Simulation summary

Crystal; Space group; System; Functional; Remark; Result; measured
CuAu-type CuInTe₂; -; -; r²SCAN; -; "arithmetic mean of the Voigt and Reuss shear moduli 21.58 GPa; E_VRH 56.50 GPa; elastic stiffness coefficient c11 82.99 GPa; elastic stiffness coefficient c12 24.35 GPa; elastic stiffness coefficient c13 40.21 GPa"; CuInTe2 (chalcopyrite, I-42d): Young's modulus 64 GPa (ultrasound)
LaZrGe; Fmmm; -; r2SCAN-L; -; calculated band gap 0.0 eV; -
monoclinic ordered Sn₀.₅Ge₁.₅C; Cm, No. 8; under 4 GPa pressure; PBEsol; -; lowest zone-center optical phonon frequency (negative if imaginary) 68.86 1/cm; -
trigonal SrLaPt₂P₂ (strontium lanthanum platinum phosphide); P3̄m1, No. 164; -; SCAN; doubtful: it includes the strain energy of another functional's geometry; E_f -1.5 eV atom⁻¹; -
orthorhombic FeB₂ (iron boride); Pmmn, No. 59; -; PET-OMat-S (machine-learned potential); -; E_f -0.3 eV atom⁻¹; -
MgCu4Al; F-43m; -; r²SCAN; without LO-TO splitting; highest-frequency Γ mode without LO–TO splitting 349 1/cm; -
monoclinic Li₂InRhO₄ (lithium indium rhodium oxide); P2/m, No. 10; -; SevenNet-0 (machine-learned potential); -; incompressibility 103 GPa; -
cubic Hf-Ta-Nb-Ir compound HfTaNbIr; F4̄3m, No. 216; -; HSE06; without LO-TO splitting; highest-frequency Γ mode without LO–TO splitting 207 1/cm; -